DFT results

Au substituting for Si at the Σ5 (210)[001] symmetric tilt grain boundary in diamond-cubic Si, substituting for Si on the boundary plane, charge 0, one solute atom per 0.99 nm² by r2SCAN (remark: not checked against measurements) → segregation energy relative to a substitutional site in bulk Si (negative = favorable segregation) -0.48 eV